First-principles data

We ran DFT-LDA on calcium- and silicon-codoped wurtzite AlN, with 8.33% and 8.33% of cation sites occupied, respectively ((0001) film at 0% biaxial strain, one quasi-random Al40Ca4Si4N48 cell) (remark: not checked against measurements) and found that its c-axis longitudinal speed of sound under open-circuit conditions is 10.30 km s⁻¹.